First-principles data

- LiCuSi (P6<sub>3</sub>/mmc): DFT-r2SCAN net moment 0.00 μB/atom
- rhombohedral Al4C3 (R-3m): DFT-r2SCAN electronic permittivity by r2SCAN 7.23
- SmBiV<sub>2</sub>W<sub>2</sub>O<sub>12</sub> (P2<sub>1</sub>): r²SCAN+U (remark: 4f moments left out) largest atomic moment 1.47 μB, magnetisation 0.21 T, lead of parallel spins over the best other order 2 meV per magnetic atom
- RbNa<sub>2</sub>LiSc<sub>4</sub>Si<sub>8</sub>O<sub>24</sub> (C2/m), temperature: 300: Boltzmann equation in PET-MAD, on a structure that the potential relaxed and DFT didn't mean lattice thermal conductivity at 300 K by the Boltzmann equation in a learned potential 2.41 W/(m K), lattice thermal conductivity in its best direction at 300 K by the Boltzmann equation in a learned potential 3.61 W/(m K), lattice thermal conductivity in its worst direction at 300 K by the Boltzmann equation in a learned potential 1.42 W/(m K), ratio of the best direction's lattice thermal conductivity to the worst's at 300 K by the Boltzmann equation in a learned potential 2.54, mean lattice thermal conductivity with one isotope of each element at 300 K by the Boltzmann equation in a learned potential 2.42 W/(m K), mean width of the phonons, as a share of their frequency, at 300 K by the Boltzmann equation in a learned potential 2.94 %